CoOs3 [Pm-3m], (110) surface, no spin
functional: r2SCAN
specific surface energy: 3.2 J/m2

InAl2P3 (101) [Cc, #9]
functional: r2SCAN
specific surface energy: 0.9 J/m2

Ca3CrS5 (10-11) [P63/mcm, #193]
functional: r2SCAN
remark: perhaps lowered by a distortion
specific surface energy: 0.6 J/m2

TmBi2O4Cl (001) [P4/mmm, #123]
functional: r2SCAN+rVV10
specific surface energy: 0.6 J/m2

Ca2Zn3Al6 [P-62m], (20-21) surface
functional: r2SCAN
specific surface energy: 1.1 J/m2

Zn3In2Se6 (10-11) [R3, #146]
functional: r2SCAN
remark: may be polar
specific surface energy: 0.5 J/m2

Fe2Zn [I4/mmm], (001) surface
functional: r2SCAN+rVV10
specific surface energy: 2.1 J/m2

HfZr4O (20-1) [C2/c, #15]
functional: r2SCAN
specific surface energy: 1.9 J/m2